Calculated properties

Compound & Symmetry & Case & Method & Result \\
\hline
AlLaTeSe & Pm & periodic 3/3 multilayer & PET-OMAD-S (machine-learned potential) & average volume per atom 26.5 Å³/atom \\
LiBSe2 & I-42d & - & MACE-MPA-0 (machine-learned potential) & E$_f$ -0.55 eV atom⁻¹ \\
fergusonite NbLuO$_4$ & - & - & MACE-MPA-0+D3(BJ) (machine-learned potential) & E$_f$ -3.35 eV atom⁻¹ \\
MoNi3Pd4 & P-4m2 & - & BLYP & D(E) averaged from about 0.4 eV below to about 0.4 eV above E$_F$ 1.259 states/eV per atom \\
U2CuAuSn2 & P-6m2 & 1 + 1 superlattice & GGA-PBEsol & theoretical density 13.40 g cm⁻³; mean nearest-neighbour distance 2.760 Å; unit cell dimension a 4.916 Å; cell parameter along the c axis 5.766 Å; average distance between Cu and its 11 nearest neighbours 3.001 Å; average distance between Au and its 11 nearest neighbours 3.070 Å \\
MnCaAsH & P4/nmm & - & SevenNet-l3i5 (machine-learned potential) & E$_f$ -0.46 eV atom⁻¹ \\
copper thallium indium selenide (Cu$_2$TlInSe$_4$) & I$\bar{4}$ & periodic 1/1 multilayer & r2SCAN+D3(BJ) & computed energy gap 0.00 eV \\
tin mercury selenide (SnHgSe$_2$) & - & two-dimensional crystal & HSE06+D3(BJ) & computed energy gap 0.89 eV \\